First-principles data

Q: What does GGA-PBE give for the (110) facet of clausthalite (lead selenide) (19.2 Å thick layer) (remark: doubtful: it includes the strain energy of another functional's geometry)?
A: The specific surface energy is 0.32 J/m².

Task: estimate the GGA-PBEsol result for the (001) surface of W2C in Pbcn (10.4 Å film).
Answer: specific surface energy 3.78 J/m²

Task: estimate the GGA-PBE result for BaAu$_{2}$ (11-20) in P6/mmm (12.0 Å thick layer) (remark: doubtful: it includes the strain energy of another functional's geometry).
Answer: specific surface energy 0.58 J/m²

Q: What does RPBE give for ZrGa2-type TiAl$_{2}$ (100) (5.9 Å thick layer) (remark: doubtful: it includes the strain energy of another functional's geometry)?
A: The specific surface energy is 1.60 J/m².

Q: What does PET-OMat-S (machine-learned potential) give for SrAgNiAs$_{2}$ (100) in I-4m2 (6.4 Å thick layer)?
A: The specific surface energy is 0.65 J/m².

As measured, Au (Fm-3m) has a mean surface energy of 1.39 J/m² (polycrystal).
Q: What does MACE-MPA-0 (machine-learned potential) give for body-centered cubic gold (110) (9.2 Å thick layer)?
A: The specific surface energy is 0.73 J/m².

Task: estimate the MS2 result for the (001) surface of ZrGe2 in Cmcm (9.4 Å film) (remark: doubtful: it includes the strain energy of another functional's geometry).
Answer: specific surface energy 1.44 J/m²

Q: What does PET-OMat-S (machine-learned potential) give for the (001) facet of AuSb$_{2}$ (gold diantimonide) in Pa-3 (13.3 Å thick layer)?
A: The specific surface energy is 0.32 J/m².

Task: estimate the LDA result for CoGa$_{3}$ (100) in P4$_{2}$/mnm (9.4 Å thick layer) (remark: doubtful: it includes the strain energy of another functional's geometry).
Answer: specific surface energy 1.81 J/m²

Measurements on Nb (Im-3m) find a mean surface energy of 2.1 J/m² (high temperature, near melting point).
Task: estimate the GGA-PBEsol result for the (110) facet of Nb (niobium) in Im-3m (7.0 Å thick layer) (remark: doubtful: it includes the strain energy of another functional's geometry).
Answer: specific surface energy 2.38 J/m²

Q: What does r²SCAN give for Pd$_{2}$GeSi (100) in Pmn2$_{1}$ (7.0 Å thick layer) (remark: doubtful: it includes the strain energy of another functional's geometry)?
A: The specific surface energy is 1.25 J/m².

As measured, SiO2 (amorphous) has a mean surface energy of 0.26 J/m² (296 K, total surface energy (enthalpy), heat of solution).
Task: estimate the LDA result for alpha-cristobalite silica (001) (5.2 Å thick layer).
Answer: specific surface energy 2.29 J/m²